DFT results

Sr2Pt4Zn3Ga (P-4m2), neutral Ga-on-Zn antisite (4-fold site), 30-atom cell by HSE06 hybrid DFT => electronic density of states near the Fermi level (within about 0.4 eV) 0.286 states/eV per atom
BaPdTe (P63/mmc), Y substituting for Ba, 1 in 8 by r2SCAN meta-GGA => substitutional energy 1.65 eV
Pd1 Pt5 S3 Te9 (Cm) by r2SCAN+D3(BJ) => theoretical band-gap energy 0.00 eV
intermetallic FeCoAl (P3m1), neutral V_Fe center (14-fold site), 36-atom cell by mBEEF => electronic density of states near the Fermi level (within about 0.4 eV) 0.627 states/eV per atom, near-E_F spin polarization -37.25 %, net spin magnetic moment per cell 37.39 μ_B, largest atomic spin magnetic moment 2.774 μ_B
Ag2 Cs1 Rb1 Te4 Zr1 (P2), Bi_Te center (site 1 of 2), 1 in 16 by DFT (PBEsol) => substitutional energy 1.89 eV
Ba2Pd6SnSb (barium palladium tin antimonide) (C2/m) by GAM => electronic density of states near the Fermi level (within about 0.4 eV) 0.454 states/eV per atom
beta1-Cu3Al (Fm-3m), Ru_Cu center (next to 4 Al and 4 Cu), 1 in 24 by HSE06 hybrid DFT => electronic density of states near the Fermi level (within about 0.4 eV) 0.190 states/eV per atom
As1 Ba3 Na3 Sb2 (P-62m) by DFT (PBEsol) (remark: without LO-TO splitting) => top zone-centre optical mode 178 1/cm
Ti5Se4 (titanium selenide) (I4/m), (101) slab, 9.7 Å film by r2SCAN+D3(BJ)-ATM => electronic density of states near the Fermi level (within about 0.2 eV) 0.868 states/eV per atom
Pt5Cu2Ga (Pbam), Pd substituting for Cu, 1 in 8 by DFT (PBEsol) => electronic density of states near the Fermi level (within about 0.4 eV) 0.673 states/eV per atom
Sc3 Se2 Si1(001) surface (Immm), 11.5 Å film by r2SCAN meta-GGA => surface energy γ 0.85 J m-2
intermetallic LaPt2Zn2 (P4/mmm) by SOGGA => electronic density of states near the Fermi level (within about 0.4 eV) 0.477 states/eV per atom
CaZrP2 (R-3m), Ti substituting for Zr, 1 in 7 by HSE12s => electronic density of states near the Fermi level (within about 0.4 eV) 0.098 states/eV per atom
intermetallic MnAu8Cu2 (C2/m) by HSE06 hybrid DFT => electronic density of states near the Fermi level (within about 0.4 eV) 0.229 states/eV per atom, near-E_F spin polarization -1.69 %, largest atomic spin magnetic moment 4.496 μ_B
CrB-type YSi (Cmcm), In_Si center, 1 in 16 by OFR2 => electronic density of states near the Fermi level (within about 0.4 eV) 0.548 states/eV per atom
SrCaInN (strontium calcium indium nitride) (Cmcm), (110) slab, 10.6 Å film by BLYP (remark: doubtful: it includes the strain energy of another functional's geometry) => surface energy γ 0.70 J m-2
intermetallic IrAl2 (Cmcm) by MACE-MPA-0 (machine-learned potential) => isotropic shear modulus μ (Hill approximation) 67.79 GPa, Young's modulus E in the Hill approximation 179.6 GPa, ν_VRH 0.325, v_L (polycrystal) 5.412 km/s, transverse acoustic velocity v_T in polycrystalline form 2.756 km/s, θ_D from the mean sound velocity 370.6 K
intermetallic FeRh4Co (Pmmm) by DFT (PBEsol) (remark: doubtful) => electronic density of states near the Fermi level (within about 0.4 eV) 1.336 states/eV per atom, near-E_F spin polarization -1.65 %, largest atomic spin magnetic moment 2.476 μ_B
chalcopyrite MgSiAs2, Ga_Mg center, 1 in 16 by r2SCAN meta-GGA (remark: doubtful) => substitutional energy 1.82 eV
Ge2 Se2 Sn1 Te1(110) surface (Cmc21), 5.7 Å film by TPSS (remark: doubtful: it includes the strain energy of another functional's geometry) => surface energy γ 0.06 J m-2
B1 Li1 O3 Zn1 (P-1) by HSE06 hybrid DFT => theoretical maximum bandgap in the neighbourhood of the Fermi energy 5.545 eV, theoretical ε(lowest unoccupied) − ε(highest occupied) 5.545 eV
intermetallic Ti2NbMo3(010) surface (Amm2), 8.7 Å film by HISS => theoretical band-gap energy 0.00 eV
intermetallic Rh2In2Sn(101) surface (P4/mbm), 11.4 Å film by DFT (PBEsol) => work function φ 4.51 eV
Hg3 S1 Te3 Zn1 (R3m), Li_Zn center, 1 in 4 by PBEsol+D3(BJ) (remark: doubtful: it includes the strain energy of another functional's geometry) => substitutional energy -0.77 eV